Computed values

When NdSb$_2$O$_4$Cl [P4/mmm] is calculated with MACE-MPA-0 (machine-learned potential), the shear modulus (Hill average) is 19.93 GPa, the Young's modulus (Hill average) is 55.04 GPa, the elastic constant C11 is 165.2 GPa, the elastic constant C12 is 89.92 GPa, the elastic constant C13 is 35.79 GPa and the elastic constant C33 is 92.45 GPa. We ran LDA on Mg2AgCl5 [Cmcm] and found that its energy of formation is -1.55 eV/atom. We ran GGA-PBEsol on Cs$_2$NaRuC$_6$N$_6$ [Fm$\bar{3}$m] and found that its density is 2.615 g/cm³, its mean distance to the nearest neighbour is 1.653 Å, its lattice constant a is 11.15 Å and its mean distance from the Na site to its 6 nearest neighbours is 2.394 Å. When Pb2ZnSnTe4 [P4/mmm] is calculated with PET-MAD-S 1.6 (machine-learned potential) (remark: without LO-TO splitting), the top optical phonon is 135 cm-1. We ran r²SCAN on potassium silver oxide (KAgO$_2$) [Pmmm] and found that its volume is 15.7 Å³/atom. We ran TASK on Ni$_3$Co$_3$Ga$_2$ intermetallic [Pmmm] (+2.4% biaxial strain in the (001) plane) and found that its density of states within about 0.2 eV of the Fermi level is 0.880 states/eV per atom, its spin polarisation near the Fermi level is -62.96 % and its largest spin moment on one atom is 1.851 μB. We ran r²SCAN on Li$_3$AcBi$_2$ intermetallic [P$\bar{3}$m1] and found that its volume is 25.9 Å³/atom. When PtMn intermetallic [P4/mmm] is calculated with GGA-PBEsol, the density is 14.94 g/cm³, the mean distance to the nearest neighbour is 2.679 Å, the shortest distance from Pt to its first shell of neighbours is 2.679 Å and the longest distance from Pt to its first shell of neighbours is 2.742 Å. When Ta$_2$W$_6$NbCo intermetallic [Amm2] is calculated with HSEsol, the density of states within about 0.2 eV of the Fermi level is 0.414 states/eV per atom, the spin polarisation near the Fermi level is 7.69 % and the largest spin moment on one atom is 2.017 μB. We ran HSE on Au$_2$AlBSe$_4$ [I$\bar{4}$] and found that its calculated band gap is 1.32 eV. When Ti$_8$SiC$_3$ [R$\bar{3}$m] (-1.2% biaxial strain in the (10-10) plane) is calculated with r²SCAN, the lattice constant c is 15.94 Å, the density is 4.236 g/cm³, the mean distance to the nearest neighbour is 2.129 Å, the shortest distance from C to its first shell of neighbours is 2.097 Å, the longest distance from C to its first shell of neighbours is 2.165 Å and the strain normal to the (10-10) plane is 0.773 %. We ran MACE-MPA-0 (machine-learned potential) on HfTiN$_2$H$_2$ [P4mm] and found that its volume is 10.2 Å³/atom.